Calculated properties

Calculations on Zn5Al2S8 (C2) with derived from HSE06, and from the study of self-trapping (r2SCAN, with the carrier's self-interaction removed), with any spin-orbit correction yield a computed band gap, with any spin-orbit shift, less the depth of the self-trapped hole's level of 2.56 eV.
With derived from HSE06, and from the study of self-trapping (r2SCAN+rVV10, with the carrier's self-interaction removed), with any spin-orbit correction, we obtain for thortveitite-type In<sub>2</sub>Si<sub>2</sub>O<sub>7</sub> a computed band gap, with any spin-orbit shift, less the depth of the self-trapped hole's level of 2.51 eV.
With derived from HSE06, and from the study of self-trapping (r2SCAN, with the carrier's self-interaction removed), with any spin-orbit correction, we obtain for paralstonite BaCa(CO<sub>3</sub>)<sub>2</sub> a computed band gap, with any spin-orbit shift, less the depth of the self-trapped hole's level of 4.19 eV.
Calculations on Sc<sub>2</sub>(SeO<sub>3</sub>)<sub>3</sub> (P6<sub>3</sub>/m, no. 176) with derived from HSE06, and from the study of self-trapping (r2SCAN, with the carrier's self-interaction removed), with any spin-orbit correction yield a computed band gap, with any spin-orbit shift, less the depth of the self-trapped hole's level of 3.57 eV.
Calculations on CsSH (I4/m, no. 87) with derived from HSE06, and from the study of self-trapping (r2SCAN+rVV10, with the carrier's self-interaction removed), with any spin-orbit correction yield a computed band gap, with any spin-orbit shift, less the depth of the self-trapped hole's level of 3.53 eV.
With derived from HSE06, and from the study of self-trapping (r2SCAN+rVV10, with the carrier's self-interaction removed), with any spin-orbit correction, we obtain for MgSeO4 (Cmcm) a computed band gap, with any spin-orbit shift, less the depth of the self-trapped hole's level of 3.28 eV.
With derived from HSE06, and from the study of self-trapping (r2SCAN+rVV10, with the carrier's self-interaction removed), with any spin-orbit correction, we obtain for Ti(CO<sub>3</sub>)<sub>2</sub> (Pa-3, no. 205) a computed band gap, with any spin-orbit shift, less the depth of the self-trapped hole's level of 2.18 eV.
With derived from HSE06, and from the study of self-trapping (r2SCAN+rVV10, with the carrier's self-interaction removed), with any spin-orbit correction, we obtain for β-TaON a computed band gap, with any spin-orbit shift, less the depth of the self-trapped hole's level of 2.42 eV.
Calculations on pre-perovskite PbTiO<sub>3</sub> with derived from HSE06, and from the study of self-trapping (r2SCAN, with the carrier's self-interaction removed), with any spin-orbit correction yield a computed band gap, with any spin-orbit shift, less the depth of the self-trapped hole's level of 2.19 eV.
Calculations on BaSr<sub>2</sub>O<sub>3</sub> (barium strontium oxide) (P-3m1, no. 164) with derived from HSE06, and from the study of self-trapping (r2SCAN, with the carrier's self-interaction removed), with any spin-orbit correction yield a computed band gap, with any spin-orbit shift, less the depth of the self-trapped hole's level of 2.75 eV.
With derived from HSE06, and from the study of self-trapping (r2SCAN, with the carrier's self-interaction removed), with any spin-orbit correction, we obtain for corundum-type Mg4Ta2O9 (P-3c1) a computed band gap, with any spin-orbit shift, less the depth of the self-trapped hole's level of 3.72 eV.